Simulation summary

crystal & symmetry & case & theory & density of states within about 0.4 eV of the Fermi level [states/eV per atom] \\
\hline
intermetallic Zr4Zn2In5 & No. 10 & Hg substitutional on Zn, 25% Hg substitution & r²SCAN+D3(BJ)-ATM & 0.425 \\
intermetallic Mg3Pd2Ag3 & No. 189 & neutral missing Ag atom, 24-atom supercell & r2SCAN & 0.309 \\
ZrTiSe2Te2 & - & 2D sheet & HSE06 & 0.190 \\
intermetallic Nb2Pd9Bi & No. 123 & Sc substitutional on Nb, 1/4 substitution & r²SCAN-L & 0.562 \\